- Ti7MoC4 (R3m), neutral C vacancy (next to 6 Ti), 24-atom cell, from the pure elements: PBEsol energy of formation 2.8 eV